Simulation summary

Ba2CaSn2Sb4 (C2/m) was studied in r²SCAN+rVV10, where its DOS at EF with SOC equals 0.31 per eV per atom.

InY2SbO7 (Imma, orthorhombic) was studied in HSE06, where its calculated energy gap equals 4.03 eV. Experimentally, InY2SbO7 (pyrochlore, Fd-3m) has an optical gap of 2.62 eV.

LaIrPtAl5 (Imm2) was studied in r2SCAN, where its unscreened Drude ħω_p equals 4.77 eV, its smallest principal Drude plasma energy ħω_p equals 3.96 eV, its lowest-energy plasmon equals 15.25 eV, its localised surface plasmon Q factor (−ε1/ε2) for 633 nm light equals 0.12, its fraction of incident sunlight absorbed by an opaque specimen equals 40 % and its luminous transmittance of a 10 nm thick film equals 25 %.

Within HSE06, the potassium silver telluride KAgTe (P6_3/mmc, hexagonal) is found to have a calculated lowest direct bandgap of 1.42 eV, a calculated E_gap with SO coupling of 1.22 eV and a calculated SOC-corrected minimum direct gap of 1.22 eV.

the barium cobalt oxide Ba6Co5O15 (P1, triclinic) was studied in r²SCAN+U, where its μ_0M_s equals 0.095 T.

Within r²SCAN+rVV10, RbSrBr2Cl (Cmcm) is found to have a CBM effective mass of 0.42 m_e.

Within r2SCAN, Ba3YRu2O9 (P-3m1) is found to have a μ_0M_s of 0.28 T and a degree of spin polarisation at the Fermi energy of -100 %.

MgGaAlO4 (P4122) was studied in r2SCAN, where its oxygen 2p occupation number per atom equals 5.2 and its O 2p-band center vs. VBM (occupied states) equals -2.03 eV.